According to r²SCAN ΔSCF, a Ga atom (neighbours O at 1.81, 1.86, 1.91 and 1.92 Å; nearest metal Ga at 2.78 Å; 2.18 Å from the defect) at an O vacancy (charge +2; the missing O was bonded to 3 Ga; nearest metals Ga at 2.2 Å, Ga at 2.2 Å, Ga at 2.8 Å, Ga at 3.3 Å and Zn at 3.4 Å) in amorphous Ga-Zn-O with Ga:Zn = 2:1 (remark: not checked against measurements; a learned potential made the glass; includes a lasting rearrangement of the glass; without the cell's charged background, about 0.2 eV higher per unit of positive charge) has a core-level Ga 2p binding-energy shift (relative to its element's mean in the defect-free film) of 0.65 eV.
At the LAK ΔSCF on r²SCAN geometries level, the nearest metal to an H on metal at interstitial H (charge -1) in a-InGaZnO4 (low density, 5.24 g/cc) (remark: not checked against measurements; a learned potential made the glass; without the cell's charged background, about 0.2 eV higher per unit of positive charge; most sites probably have a lower form) shows a core-level Ga 2p binding-energy shift (relative to its element's mean in the defect-free film, mean over 10 sites where that is Ga) of -0.14 eV, a core-level Ga 2p binding-energy shift (relative to its element's mean in the defect-free film, lowest of 10 sites where that is Ga) of -0.59 eV, a core-level Ga 2p binding-energy shift (relative to its element's mean in the defect-free film, highest of 10 sites where that is Ga) of 0.18 eV, a core-level Ga 2p binding-energy shift (relative to its element's mean in the defect-free film, mean over the 5 sites where it's bonded to 3 O and 1 H) of -0.12 eV and a core-level Ga 2p binding-energy shift (relative to its element's mean in the defect-free film, mean over the 5 sites where it's bonded to 4 O and 1 H) of -0.16 eV.
According to HSE06 ΔSCF on r²SCAN geometries, a Ga atom (neighbours O at 1.82, 1.82, 1.85 and 1.90 Å; nearest metal Zn at 2.70 Å; 3.07 Å from the defect) at interstitial H (charge +1; as a hydroxyl; nearest metals Zn at 2.4 Å, Zn at 2.5 Å, Zn at 2.7 Å, Ga at 3.1 Å and Ga at 3.1 Å) in amorphous In-Ga-Zn oxide (In:Ga:Zn = 1:2:1) (remark: not checked against measurements; a learned potential made the glass; without the cell's charged background, about 0.2 eV higher per unit of positive charge) has a core-level Ga 2p binding-energy shift (relative to its element's mean in the defect-free film) of -0.15 eV.
According to LAK ΔSCF on r²SCAN geometries, a Ga atom (with a share of the trapped electrons; neighbours O at 1.92, 2.04 and 2.27 Å; nearest metal Ga at 2.49 Å; 4.92 Å from the defect) at interstitial H (charge -1; as a hydroxyl; nearest metals Ga at 2.3 Å, Ga at 2.5 Å, Ga at 2.6 Å, Ga at 2.9 Å and Ga at 3.2 Å) in Ga2O3 with an amorphous structure (remark: not checked against measurements; a learned potential made the glass; metals trap two of the electrons, and in HSE06 such forms are almost never as stable as charge +1; includes a lasting rearrangement of the glass; without the cell's charged background, about 0.2 eV higher per unit of positive charge) has a core-level Ga 2p binding-energy shift (relative to its element's mean in the defect-free film) of -0.96 eV.
According to HSE06 ΔSCF on r²SCAN geometries, a Ga atom (neighbours O at 1.79, 1.79, 1.85 and 1.93 Å; nearest metal Zn at 2.84 Å) in amorphous In-Ga-Zn oxide (In:Ga:Zn = 1:3:6) (defect-free, quenched sample 2) (remark: not checked against measurements; a learned potential made the glass) has a core-level Ga 2p binding-energy shift (relative to its element's mean in the defect-free film) of 0.04 eV.
At the LAK ΔSCF on r²SCAN geometries level, a Ga atom (with a share of the trapped electrons; neighbours O at 1.90, 1.94 and 1.97 Å; nearest metal In at 2.75 Å; 1.58 Å from the defect) at an O vacancy (charge 0; the missing O was bonded to 3 In and 1 Ga; nearest metals Ga at 1.6 Å, In at 1.9 Å, In at 2.4 Å, In at 2.4 Å and Ga at 3.5 Å) in a-In–Ga–Zn–O with cation ratio In:Ga:Zn = 2:1:2 (remark: not checked against measurements; a learned potential made the glass) shows a core-level Ga 2p binding-energy shift (relative to its element's mean in the defect-free film) of -0.31 eV.
At the r²SCAN ΔSCF level, a Ga atom (neighbours O at 1.83, 1.94, 1.95, 1.98 and 2.01 Å; nearest metal Zn at 3.07 Å) in a-In–Ga–Zn–O with cation ratio In:Ga:Zn = 4:2:3 (non-defective cell, melt-quench realization 5) (remark: not checked against measurements; a learned potential made the glass) shows a core-level Ga 2p binding-energy shift (relative to its element's mean in the defect-free film) of 0.28 eV.
At the HSE06 ΔSCF on r²SCAN geometries level, a Ga atom (with a share of the trapped electrons; neighbours O at 1.84, 1.94, 2.04 and 2.12 Å; nearest metal In at 2.76 Å; 1.73 Å from the defect) at an O vacancy (charge 0; the missing O was bonded to 3 In and 1 Ga; nearest metals Ga at 1.7 Å, In at 2.0 Å, In at 2.5 Å, In at 2.7 Å and In at 3.2 Å) in amorphous In-Ga-O with In:Ga = 1:1 (remark: not checked against measurements; a learned potential made the glass; it may ionize in a larger cell) shows a core-level Ga 2p binding-energy shift (relative to its element's mean in the defect-free film) of -1.00 eV.